First-principles data

We ran PBEsol on the band of the symmetric C-H stretch of CH2 bonded to C and Si (mixed with the symmetric C-H stretch of CH2 bonded to two C; one mode per cell) at the reacting site after the step Si-H* + Si(nPr)Cl3 → Si-Si(nPr)Cl2* + HCl on H/Si(100)-(2×1) at 1 ML coverage (one H on each dimerized Si) (1.2 nm² supercell) (remark: the product may have lower forms) and found that its mean bond distance of the stretching bonds is 1.109 Å. When the band of the antisymmetric C-H stretch of CH3 bonded to C (4 modes per cell) at the reacting site after the step O-H* + O-Hf(NEtMe)3* → (O)2Hf(NEtMe)2* + HNEtMe (earlier: Hf(NEtMe)4 binds at O-H and loses NEtMe as HNEtMe) on a-SiO2 surface at a coverage of 4.1 OH/nm² (1.5 nm² supercell) is calculated with rev-vdW-DF2 (remark: one small patch, and a learned potential made the glass; the product may have lower forms), the mean bond distance of the stretching bonds is 1.102 Å.